- reactant complex of the gas-phase silylation Ni(acac)2 + SiH2Cl2 → Ni(SiHCl2)(acac) + Hacac, triplet; Hacac: acetylacetone (enol), acac: acetylacetonate: ωB97X-V H–O distance (bond formed in the reaction) 2.67 angstrom, Mayer bond order of the H–O bond formed in the reaction 0.00
- the transition state of the gas-phase silylation MoO2(acac)2 + SiHCl3 → MoO2(SiCl3)(acac) + Hacac, singlet path; Hacac: acetylacetone (enol), acac: acetylacetonate: ωB97X-D3(BJ) forming H–O bond length 1.26 angstrom, Mayer bond order (MBO) of the H–O bond being formed 0.34
- product complex of the gas-phase protolysis Cu(hfac)(cod) + HI → Cu(cod)I + Hhfac, singlet; Hhfac: hexafluoroacetylacetone (enol), cod: 1,5-cyclooctadiene, hfac: hexafluoroacetylacetonate: ωB97X-D3(BJ) H–O distance (bond formed in the reaction) 0.99 angstrom, Mayer bond order of the H–O bond formed in the reaction 0.84